## Ga DB backed by three As atoms near the GaAs(110)/HfO2 interface, 1.0 Å into the GaAs from interface 1, the upper (110) face of GaAs against HfO2, total charge +1, reaction: Ga-H + H in a bond of the channel → bare Ga + H2
hybrid DFT (HSE06) results
remark: one path at one site in one model; the bonds that change differ from those named; not checked against measurements
relative IS energy (reference: neutral dangling bond alone + H2 gas + hole at Ev of GaAs): -0.67 eV
activated-complex energy relative to an isolated uncharged dangling bond, H2 in vacuum and a hole at the GaAs valence-band top: -0.11 eV
final-state energy relative to the isolated neutral dangling bond, gas-phase H2 and a hole at the GaAs VBM: -0.89 eV